- LaNa3Cl6 [R3]: SCAN (remark: doubtful) m_h* (harmonic average over directions) 4.854 m_e
- ordered TiGa0.5Al1.5 [R-3m]: DFT-PBEsol G_H 96.34 GPa, Young's modulus (Voigt–Reuss–Hill average) 227.5 GPa, elastic stiffness c11 246.8 GPa, elastic stiffness c12 52.22 GPa, elastic stiffness c13 55.36 GPa, elastic stiffness c33 248.2 GPa
- ordered GaSe0.5S0.5 [Cm]: HSE06+D3 Θ_D (elastic) 203.6 K
- La2RbTlO4 [P-6m2]: optB88-vdW calculated E_g^dir 2.278 eV
- FeRh4La2As3 [P-4m2]: AM05 electronic density of states near the Fermi level (within about 0.2 eV) 0.616 states/eV per atom, spin polarization around the Fermi energy -11.72 %, maximum local spin moment 2.741 μB
- NiZn2O3 [P-3m1]: DFT-PBEsol magnetic moment 0.33 Bohr magnetons per atom
- MoBaCl6 [R-3]: DFT-r2SCAN heat of formation -1.76 eV/atom
- zinc-blende BeS, -2% (001) biaxial strain: SevenNet-l3i5 (machine-learned potential) strain energy per atom 5.088 meV/atom, average in-plane stress (tensile positive) -2.861 GPa
- AuVTi2 [P4/mmm]: PET-OMat-S (machine-learned potential) Θ_D (elastic) 276.7 K
- SnPt2SSe5 [P3m1], +2% biaxial strain in the (0001) plane: r²SCAN+D3(BJ) strain along the (0001) plane normal -3.524 %
- GdSb2 [P4/nmm]: DFT-PBEsol volume 27.0 Å³ per atom
- Pt3NiSi8 [Pm-3m], +2.4% (110) biaxial strain, out-of-plane dimension fixed: DFT-PBEsol electronic density of states near the Fermi level (within about 0.4 eV) 0.359 states/eV per atom, average in-plane stress (tensile positive) 7.279 GPa
- Mo2WNbSi2Ge6 [Imm2]: DFT-PBEsol heat of formation -0.28 eV/atom
- CuCo3MoTa [R3m]: AM05 (remark: doubtful: the result may owe much to the strain of another method's geometry) magnetic moment 0.49 Bohr magnetons per atom
- AlPtMg2 [P6_3/mmc]: DFT-r2SCAN volume 17.7 Å³ per atom
- AlAsS2 [P2/c], external pressure of 3 GPa: DFT-r2SCAN volume 18.7 Å³ per atom